DFT results

Crystal & Space group & Functional & Formation energy [eV per atom] \\
\hline
YMg15ScSi7O32 & Cm & r2SCAN0 & -3.12 \\